Simulation summary

Within PBE+U, LiCoPbO4 (space group Imma) is found to have a heat of formation of -1.53 eV atom⁻¹.

In experiments on LaB6 (Pm-3m), the formation enthalpy is -400 kJ/mol (cubic hexaboride). Within r2SCAN, LaB6 (space group Pm-3m) is found to have a heat of formation of -0.63 eV atom⁻¹.

GeSi11 (space group P3m1) was studied in PBEsol, where its heat of formation equals 0.00 eV atom⁻¹.

Within PBEsol, Cu2InSn (space group P4/mmm) is found to have a heat of formation of 0.16 eV atom⁻¹.

When MgSiO3 (enstatite, Pbca) is measured, the formation enthalpy is -3.2129 eV/atom (298 K). magnesium metasilicate (MgSiO3) (space group Ibam) was studied in LAK (remark: doubtful: it includes the strain energy of another functional's geometry), where its heat of formation equals -3.07 eV atom⁻¹.

Measurements on AlSb (sphalerite, F-43m) find a formation enthalpy of -12.44 kcal/mol (298 K, extrapolated from 800 K with constant ΔCp, solid-electrolyte emf). rock-salt aluminum antimonide (space group Fm-3m) was studied in revTPSS, where its heat of formation equals 0.04 eV atom⁻¹.

LaNi3B2 (space group P6/mmm) was studied in LDA (remark: doubtful: it includes the strain energy of another functional's geometry), where its heat of formation equals -0.35 eV atom⁻¹.

SnZnGe2N4 (space group Cm) was studied in vdW-DF (remark: doubtful: it includes the strain energy of another functional's geometry), where its heat of formation equals 0.18 eV atom⁻¹.

Within WC, Pb6CdZnSe8 (space group P2/m) (remark: doubtful: it includes the strain energy of another functional's geometry) is found to have a heat of formation of -0.47 eV atom⁻¹.

PbZnSe2 (space group P3m1) was studied in LDA (remark: doubtful: it includes the strain energy of another functional's geometry), where its heat of formation equals -0.40 eV atom⁻¹.

Sr5Fe2IrO10 (space group I4/mmm) was studied in PBE+U, where its heat of formation equals -2.34 eV atom⁻¹.

YPtSn2 (space group P4/mmm) was studied in PBEsol, where its heat of formation equals -0.67 eV atom⁻¹.

SrCaPb2O6 (space group I-42m) was studied in optB88-vdW (remark: doubtful: it includes the strain energy of another functional's geometry), where its heat of formation equals -1.85 eV atom⁻¹.

Within PET-OMat-S (machine-learned potential), Fe5B2Si (space group I4/mcm) is found to have a heat of formation of -0.36 eV atom⁻¹.

MgCd2S3 (space group P3m1) was studied in WC (remark: doubtful: it includes the strain energy of another functional's geometry), where its heat of formation equals -0.90 eV atom⁻¹.

Within WC, SiSn (space group Cm) (remark: doubtful: it includes the strain energy of another functional's geometry) is found to have a heat of formation of 0.13 eV atom⁻¹.

A sheet of WSe2 was studied in PBEsol, where its heat of formation equals -0.48 eV atom⁻¹.

HfTiSi2 (space group P21/m) was studied in PBEsol, where its heat of formation equals -0.86 eV atom⁻¹.

Within LDA, InGaTe3 (space group Cm) is found to have a heat of formation of -0.17 eV atom⁻¹.

Al6P2As3Sb (space group P3m1) was studied in SCAN (remark: doubtful: it includes the strain energy of another functional's geometry), where its heat of formation equals -0.25 eV atom⁻¹.

Within PBE, inverse Heusler Fe2NiSi (remark: doubtful: it includes the strain energy of another functional's geometry) is found to have a heat of formation of -0.27 eV atom⁻¹.

Au2PbP2 (space group Cmcm) was studied in PBE, where its heat of formation equals -0.17 eV atom⁻¹.

Within PBEsol, CaHfAu10 (space group P6/mmm) is found to have a heat of formation of -0.16 eV atom⁻¹.

Within LDA, NaIn (space group C2/m) (remark: doubtful: it includes the strain energy of another functional's geometry) is found to have a heat of formation of -0.08 eV atom⁻¹.

BaIn4 (space group I4/mmm) was studied in PBE, where its heat of formation equals -0.38 eV atom⁻¹.

TaVN2 (space group Pmm2) was studied in MACE-MPA-0 (machine-learned potential), where its heat of formation equals -0.96 eV atom⁻¹.

Cs2AuBr4 (space group I4/mmm) was studied in PBEsol, where its heat of formation equals -1.24 eV atom⁻¹.

Within PBE, wurtzite-derived magnesium germanium nitride is found to have a heat of formation of -0.55 eV atom⁻¹.

Within rSCAN, CdZnTe2 (space group R-3m) (remark: doubtful: it includes the strain energy of another functional's geometry) is found to have a heat of formation of -0.28 eV atom⁻¹.

Within rev-vdW-DF2, ScGe2SbSe5 (space group P3m1) is found to have a heat of formation of -0.65 eV atom⁻¹.

Within PBE, YRu2P2 (space group I4/mmm) (remark: doubtful: it includes the strain energy of another functional's geometry) is found to have a heat of formation of -1.02 eV atom⁻¹.

Within PBE+D3(BJ), gold dioxide (AuO2) (space group P42/mnm) (remark: doubtful) is found to have a heat of formation of 0.16 eV atom⁻¹.